At the PBE0-D3(BJ)//ωB97X-D3(BJ) level, the gas-phase dissociative electron attachment e⁻ + Ru(CO)2 → Ru(CO)⁻ + CO (remark: not checked against measurements) shows a thermochemical threshold energy at 0 K of 0.82 eV.

At the B2GP-PLYP-D3(BJ)//ωB97X-D3(BJ) level, the gas-phase dissociative ionization e⁻ + TaF3(OH) → TaF3⁺ + OH + 2 e⁻ (remark: not checked against measurements) shows a thermochemical threshold energy at 0 K of 12.93 eV.

According to B2GP-PLYP-D3(BJ)//ωB97X-D3(BJ), dissociative electron attachment to gas-phase AlClBr yielding AlBr⁻ + Cl (remark: not checked against measurements) has a thermochemical threshold energy at 0 K of 2.78 eV.

At the B2GP-PLYP-D3(BJ)//ωB97X-D3(BJ) level, the gas-phase EI fragmentation pathway CH₂BrI + e⁻ → CH₂Br + I⁺ + 2e⁻ (remark: this method's mean absolute error is over its lab check's limit) shows a thermochemical threshold energy at 0 K of 12.37 eV.

At the ωB97M-V//ωB97X-D3(BJ) level, the gas-phase dissociative electron attachment e⁻ + SiEt2 → SiEt + C2H5⁻ (remark: not checked against measurements) shows a thermochemical threshold energy at 0 K of 3.28 eV.

At the CCSD(T)//ωB97X-D3(BJ) level, the gas-phase dissociative electron attachment e⁻ + AcOMe → CH3CO⁻ + OCH3 (parent molecule: methyl acetate) (remark: not checked against measurements) shows a thermochemical threshold energy at 0 K of 3.84 eV.

At the ωB97M-V//ωB97X-D3(BJ) level, dissociative electron ionisation of isolated Rh(CO)(PH₃) (products: Rh(CO), PH₃⁺, 2 e⁻) (remark: not checked against measurements) shows a thermochemical threshold energy at 0 K of 11.17 eV.

At the ωB97M-V//ωB97X-D3(BJ) level, the gas-phase dissociative electron attachment e⁻ + AlMe2(iBu) → AlMe(iBu) + CH3⁻ (remark: not checked against measurements) shows a thermochemical threshold energy at 0 K of 3.59 eV.

According to PBE0-D3(BJ)//ωB97X-D3(BJ), the gas-phase dissociative electron attachment e⁻ + AcOEt → CH3C(O)OCH2⁻ + CH3 (parent molecule: ethyl acetate) (remark: not checked against measurements) has a thermochemical threshold energy at 0 K of 3.29 eV.

According to B2GP-PLYP-D3(BJ)//ωB97X-D3(BJ), dissociative electron ionisation of isolated Bi(SiH₃)₃ (products: Bi(SiH₃)₂, SiH₃⁺, 2 e⁻) (remark: not checked against measurements) has a thermochemical threshold energy at 0 K of 10.33 eV.

At the PBE0-D3(BJ)//ωB97X-D3(BJ) level, the gas-phase dissociative electron attachment e⁻ + GeCl3(OEt) → GeCl2(OEt)⁻ + Cl (remark: not checked against measurements) shows a thermochemical threshold energy at 0 K of 0.42 eV.

At the CCSD(T)//ωB97X-D3(BJ) level, the gas-phase dissociative electron attachment e⁻ + SiH3(NHMe) → SiH2(NHMe) + H⁻ (remark: not checked against measurements) shows a thermochemical threshold energy at 0 K of 3.11 eV.

According to B2GP-PLYP-D3(BJ)//ωB97X-D3(BJ), the gas-phase electron-impact dissociative ionization e + InClBr₂ → InClBr⁺ + Br + 2e (remark: not checked against measurements) has a thermochemical threshold energy at 0 K of 11.09 eV.

At the ωB97M-V//ωB97X-D3(BJ) level, the gas-phase electron-impact dissociative ionization e + GaH₃(NH₃) → GaH₂(NH₃)⁺ + H + 2e (remark: not checked against measurements) shows a thermochemical threshold energy at 0 K of 9.09 eV.

According to B2GP-PLYP-D3(BJ)//ωB97X-D3(BJ), the gas-phase ion-pair formation e⁻ + GaH(OH2) → Ga(OH2)⁺ + H⁻ + e⁻ (remark: not checked against measurements) has a thermochemical threshold energy at 0 K of 7.35 eV.

According to ωB97M-V//ωB97X-D3(BJ), the gas-phase dissociative electron attachment e⁻ + AlH2F → AlH2⁻ + F (remark: not checked against measurements) has a thermochemical threshold energy at 0 K of 5.72 eV.